compound  symmetry  system  functional  WF [eV]
monoclinic ReMo3WS10  Cm  2D sheet, 2 ML  r²SCAN+D3(BJ)  4.26